[HSE06 ΔSCF on r²SCAN geometries] amorphous InGaZnO4 of low density (4.75 g/cm³), O atom (neighbours Ga at 1.92 Å (which has 4 O), In at 2.04 Å (5 O), In at 2.08 Å (4 O); 2.49 Å from the defect) at an O vacancy holding one H (charge -1; as H on metal; the missing O was bonded to 1 In, 1 Ga and 2 Zn; nearest metals Zn at 1.7 Å, Ga at 2.0 Å, Zn at 2.3 Å, In at 2.5 Å and Zn at 3.2 Å) (remark: not checked against measurements; a learned potential made the glass; it may ionize in a larger cell; metals trap two of the electrons, and in HSE06 such forms are almost never as stable as charge +1; without the cell's charged background, about 0.2 eV higher per unit of positive charge): O 1s core-level shift (CLS) from the mean O binding energy in the pristine film = -0.25 eV